DFT results

formula, case, method, result
third transition state in the aqueous cleavage of the Si-O bond of SiF3-OSi(OH)3 (a cluster model of SiO2) by two HF, "3 further explicit waters, etchant at 1 mol/L, its parts already together, associative path; at this point: H transfer", ωB97M-V/SMD//B3LYP-D4, Wiberg bond index of the Si–O bond to the leaving group 0.40; IAO net charge q(Si) of the central atom 2.01 e; IAO charge on the leaving O -0.91 e
second transition state in the aqueous cleavage of the Si-O bond of Si(OH)3-OGa(OH)2(H2O) (a cluster model of a silicate of Ga) by acid hydrolysis with H3O⁺, "3 further explicit waters, etchant at 1 mol/L, associative path; at this point: H transfer", ωB97M-V/SMD//B3LYP-D4, Wiberg bond index of the Si–O bond to the leaving group 0.57; IAO net charge q(Si) of the central atom 1.89 e; IAO charge on the leaving O -0.81 e
the third transition state in the aqueous cleavage of the Si-O bond of SiH(OSiH3)2-OSiH3 (a cluster model of hydrogen silsesquioxane) by water, "3 further explicit waters, in pure water, associative path; at this point: Si-O breaks and H transfer", ωB97M-V/SMD//B3LYP-D4, Wiberg bond index of the Si–O bond to the leaving group 0.41; IAO net charge q(Si) of the central atom 1.63 e; IAO charge on the leaving O -0.91 e
first intermediate in the aqueous cleavage of the Si-O bond of Si(OH)2-O in the ring Si(OH)2O(Si(OH)2O)2 (a cluster model of strained SiO2) by HF with H3O⁺, "3 further explicit waters, etchant at 1 mol/L, its parts already together, associative path; at this point: adduct", ωB97M-V/SMD//B3LYP-D4, Wiberg bond index of the Si–O bond to the leaving group 0.64; IAO net charge q(Si) of the central atom 1.93 e; IAO charge on the leaving O -1.02 e; Wiberg bond index of the newly formed Si–F bond 0.51
TS1 structure for attack of NH₃ on Si(OH)₂F-OSiH₃ (a molecular model of SiO₂) leading to Si–O cleavage in water, "3 further explicit waters, etchant at 1 mol/L, associative path; at this point: Si-N forms", ωB97M-V/SMD//B3LYP-D4, Wiberg bond index of the Si–O bond to the leaving group 0.72; IAO net charge q(Si) of the central atom 1.97 e; IAO charge on the leaving O -1.02 e; WBI of the forming Si–N bond 0.13
third transition state in the aqueous cleavage of the Si-O bond of Si(OSiH3)2(NH2)-OSiH3 (a cluster model of silicon oxynitride) by water (helped by H3PO4), "3 further explicit waters, etchant at 1 mol/L, associative path; at this point: Si-O breaks and H transfer", ωB97M-V/SMD//B3LYP-D4, Wiberg bond index of the Si–O bond to the leaving group 0.19; IAO net charge q(Si) of the central atom 1.90 e; IAO charge on the leaving O -0.88 e
"second transition state in the aqueous cleavage of the Si-O bond of Si(OH)-O at a corner of the prism Si6O9, on the edge between its two triangles, whose other corners bear H (a cluster model of SiO2) by water", "3 further explicit waters, in pure water, associative path; at this point: 2 H transfers", ωB97M-V/SMD//B3LYP-D4, Wiberg bond index of the Si–O bond to the leaving group 0.62; IAO net charge q(Si) of the central atom 1.87 e; IAO charge on the leaving O -1.01 e
"Si-O scission intermediate (SiO₂ model cluster: Si(OSiH₃)(OH)F-OSiH₃, etchant: F⁻, solvent: water)", "3 further explicit waters, etchant at 1 mol/L, associative path; at this point: adduct", ωB97M-V/SMD//B3LYP-D4, Wiberg bond index of the Si–O bond to the leaving group 0.65; IAO net charge q(Si) of the central atom 1.94 e; IAO charge on the leaving O -1.00 e
second intermediate in the aqueous cleavage of the Si-O bond of Si(NHSiH3)2(OH)-OSiH3 (a cluster model of silicon oxynitride) by HF with H3O⁺, "3 further explicit waters, etchant at 1 mol/L, its parts already together, associative path; at this point: adduct", ωB97M-V/SMD//B3LYP-D4, Wiberg bond index of the Si–O bond to the leaving group 0.70; IAO net charge q(Si) of the central atom 1.89 e; IAO charge on the leaving O -1.02 e; Wiberg bond index of the newly formed Si–F bond 0.60
third intermediate in the aqueous cleavage of the Si-O bond of Si(OSiH3)3-OH (a cluster model of SiO2) by HF with HCl, "3 further explicit waters, etchant at 1 mol/L, its parts already together, associative path; at this point: adduct", ωB97M-V/SMD//B3LYP-D4, Wiberg bond index of the Si–O bond to the leaving group 0.59; IAO net charge q(Si) of the central atom 1.94 e; IAO charge on the leaving O -0.73 e; Wiberg bond index of the newly formed Si–F bond 0.52
first intermediate in the aqueous cleavage of the Si-O bond of SiF3-OSiH3 (a cluster model of SiO2) by HF with HCl, "3 further explicit waters, etchant at 1 mol/L, its parts already together, associative path; at this point: adduct", ωB97M-V/SMD//B3LYP-D4, Wiberg bond index of the Si–O bond to the leaving group 0.65; IAO net charge q(Si) of the central atom 2.06 e; IAO charge on the leaving O -0.99 e
the first intermediate in the aqueous cleavage of the Si-O bond of Si(OH)2F-OSi(OH)3 (a cluster model of SiO2) by water (helped by F⁻), "3 further explicit waters, etchant at 1 mol/L, associative path; at this point: adduct", ωB97M-V/SMD//B3LYP-D4, Wiberg bond index of the Si–O bond to the leaving group 0.68; IAO net charge q(Si) of the central atom 1.93 e; IAO charge on the leaving O -1.03 e
aqueous Si(OSiH3)(OH)2-OSiH3, before any attack on the bond shown by the dash, ωB97M-V/SMD//B3LYP-D4, Wiberg bond index of the Si–O bond to the leaving group 0.73; IAO net charge q(Si) of the central atom 1.96 e; IAO charge on the leaving O -1.02 e; HOMO energy level (E_HOMO) -11.099 eV; lowest unoccupied MO energy (orbital may be spatially diffuse) 0.637 eV
second intermediate in the aqueous cleavage of the Si-O bond of Si(CH3)(OH)2-OSiH3 (a cluster model of a low-k organosilicate) by water (helped by H2SO4), "3 further explicit waters, etchant at 1 mol/L, its parts already together, associative path; at this point: adduct", ωB97M-V/SMD//B3LYP-D4, Wiberg bond index of the Si–O bond to the leaving group 0.36; IAO net charge q(Si) of the central atom 1.78 e; IAO charge on the leaving O -0.85 e
fourth transition state in the aqueous cleavage of the Si-O bond of SiF3-OSiH3 (a cluster model of SiO2) by HF, "3 further explicit waters, etchant at 1 mol/L, associative path; at this point: Si-O breaks and H transfer", ωB97M-V/SMD//B3LYP-D4, Wiberg bond index of the Si–O bond to the leaving group 0.04; IAO net charge q(Si) of the central atom 2.05 e; IAO charge on the leaving O -0.91 e
the second transition state in the aqueous cleavage of the Si-O bond of Si(OH)F2-OH by OH⁻, "3 further explicit waters, etchant at 1 mol/L, associative path; at this point: Si-O breaks and 2 H transfers", ωB97M-V/SMD//B3LYP-D4, Wiberg bond index of the Si–O bond to the leaving group 0.26; IAO net charge q(Si) of the central atom 1.98 e; IAO charge on the leaving O -0.77 e
first intermediate in the aqueous cleavage of the Si-O bond of Si(OSiH3)(CH3)2-OSiH3 (a cluster model of a low-k organosilicate) by water, "3 further explicit waters, in pure water, associative path; at this point: adduct", ωB97M-V/SMD//B3LYP-D4, Wiberg bond index of the Si–O bond to the leaving group 0.50; IAO net charge q(Si) of the central atom 1.67 e; IAO charge on the leaving O -1.01 e
second intermediate in the aqueous cleavage of the Si-O bond of Si(CH=CH2)(OH)2-OSiH3 (a cluster model of a low-k film or a silane's monolayer) by HF, "3 further explicit waters, etchant at 1 mol/L, associative path; at this point: adduct", ωB97M-V/SMD//B3LYP-D4, Wiberg bond index of the Si–O bond to the leaving group 0.35; IAO net charge q(Si) of the central atom 1.82 e; IAO charge on the leaving O -0.85 e; Wiberg bond index of the newly formed Si–F bond 0.51
second intermediate in the aqueous cleavage of the Si-O bond of Si(OH)3-OSi(OH)3 (a cluster model of SiO2) by HF with H3O⁺, "3 further explicit waters, etchant at 1 mol/L, its parts already together, associative path; at this point: adduct", ωB97M-V/SMD//B3LYP-D4, Wiberg bond index of the Si–O bond to the leaving group 0.56; IAO net charge q(Si) of the central atom 1.94 e; IAO charge on the leaving O -1.04 e; Wiberg bond index of the newly formed Si–F bond 0.49
third transition state in the aqueous cleavage of the Si-O bond of Si(OH)2F-OSi(OH)3 (a cluster model of SiO2) by HF with H3PO4, "3 further explicit waters, etchant at 1 mol/L, its parts already together, associative path; at this point: Si-O breaks", ωB97M-V/SMD//B3LYP-D4, Wiberg bond index of the Si–O bond to the leaving group 0.22; IAO net charge q(Si) of the central atom 2.01 e; IAO charge on the leaving O -0.87 e
second TS of NH₃-promoted hydrolytic Si–O bond scission in aqueous Si(OSiH₃)F₂-OSiH₃ (a molecular model of SiO₂), "3 further explicit waters, etchant at 1 mol/L, associative path; at this point: Si-O breaks", ωB97M-V/SMD//B3LYP-D4, Wiberg bond index of the Si–O bond to the leaving group 0.18; IAO net charge q(Si) of the central atom 2.00 e; IAO charge on the leaving O -1.03 e
the first transition state in the aqueous cleavage of the Si-O bond of Si(OSiH3)2Cl-OSiH3 (a cluster model of SiO2) by HF with H3O⁺, "3 further explicit waters, etchant at 1 mol/L, its parts already together, associative path; at this point: Si-F forms and H transfer", ωB97M-V/SMD//B3LYP-D4, Wiberg bond index of the Si–O bond to the leaving group 0.76; IAO net charge q(Si) of the central atom 1.76 e; IAO charge on the leaving O -1.00 e; WBI of the forming Si–F bond 0.21
second transition state in the aqueous cleavage of the Si-O bond of Si(OH)2(O⁻)-OSiH3 (a cluster model of SiO2 in an alkali) by water, "3 further explicit waters, in pure water, associative path; at this point: Si-O breaks", ωB97M-V/SMD//B3LYP-D4, Wiberg bond index of the Si–O bond to the leaving group 0.27; IAO net charge q(Si) of the central atom 1.88 e; IAO charge on the leaving O -1.03 e
fourth transition state in the aqueous cleavage of the Si-O bond of SiF3-OSi(OH)2F (a cluster model of SiO2) by acid hydrolysis with H3O⁺, "3 further explicit waters, etchant at 1 mol/L, associative path; at this point: Si-O breaks", ωB97M-V/SMD//B3LYP-D4, Wiberg bond index of the Si–O bond to the leaving group 0.15; IAO net charge q(Si) of the central atom 2.11 e; IAO charge on the leaving O -0.89 e
third transition state in the aqueous cleavage of the Si-O bond of SiF3-OSi(OH)2F (a cluster model of SiO2) by water, "3 further explicit waters, in pure water, associative path; at this point: H transfer", ωB97M-V/SMD//B3LYP-D4, Wiberg bond index of the Si–O bond to the leaving group 0.39; IAO net charge q(Si) of the central atom 2.03 e; IAO charge on the leaving O -0.91 e
second transition state in the aqueous cleavage of the Si-O bond of Si(CH2NH2)(OH)2-OSiH3 (a cluster model of a low-k film or a silane's monolayer) by HF, "3 further explicit waters, etchant at 1 mol/L, associative path; at this point: Si-O breaks", ωB97M-V/SMD//B3LYP-D4, Wiberg bond index of the Si–O bond to the leaving group 0.20; IAO net charge q(Si) of the central atom 1.85 e; IAO charge on the leaving O -1.06 e
third transition state in the aqueous cleavage of the Si-O bond of Si(OSi(OH)3)2F-OSi(OH)3 (a cluster model of SiO2) by HF2⁻, "3 further explicit waters, etchant at 1 mol/L, associative path; at this point: Si-O breaks", ωB97M-V/SMD//B3LYP-D4, Wiberg bond index of the Si–O bond to the leaving group 0.22; IAO net charge q(Si) of the central atom 2.02 e; IAO charge on the leaving O -0.87 e
the second transition state in the aqueous cleavage of the Si-O bond of Si(OH)2F-OSiH3 (a cluster model of SiO2) by OH⁻, "3 further explicit waters, etchant at 1 mol/L, associative path; at this point: Si-O breaks", ωB97M-V/SMD//B3LYP-D4, Wiberg bond index of the Si–O bond to the leaving group 0.20; IAO net charge q(Si) of the central atom 1.94 e; IAO charge on the leaving O -1.04 e
third intermediate in the aqueous cleavage of the Si-O bond of Si(OH)F2-OSiH3 (a cluster model of SiO2) by water (helped by acetic acid), "3 further explicit waters, etchant at 1 mol/L, associative path; at this point: adduct", ωB97M-V/SMD//B3LYP-D4, Wiberg bond index of the Si–O bond to the leaving group 0.39; IAO net charge q(Si) of the central atom 1.97 e; IAO charge on the leaving O -0.87 e
the third intermediate in the aqueous cleavage of the Si-O bond of SiF2-O in the ring SiF2O(SiH2O)3 (a cluster model of SiO2) by acid hydrolysis with H3O⁺, "3 further explicit waters, etchant at 1 mol/L, associative path; at this point: adduct", ωB97M-V/SMD//B3LYP-D4, Wiberg bond index of the Si–O bond to the leaving group 0.37; IAO net charge q(Si) of the central atom 2.00 e; IAO charge on the leaving O -0.83 e
the fifth transition state in the aqueous cleavage of the Si-O bond of Si(OH)3-OAl(OH)2(H2O) (a cluster model of a silicate of Al) by HF, "3 further explicit waters, etchant at 1 mol/L, associative path; at this point: Si-O breaks", ωB97M-V/SMD//B3LYP-D4, Wiberg bond index of the Si–O bond to the leaving group 0.21; IAO net charge q(Si) of the central atom 1.95 e; IAO charge on the leaving O -0.91 e
second transition state in the aqueous cleavage of the Si-O bond of SiH(OH)2-OSiH3 (a cluster model of hydrogen silsesquioxane) by water, "3 further explicit waters, in pure water, associative path; at this point: Si-O breaks and H transfer", ωB97M-V/SMD//B3LYP-D4, Wiberg bond index of the Si–O bond to the leaving group 0.41; IAO net charge q(Si) of the central atom 1.64 e; IAO charge on the leaving O -0.92 e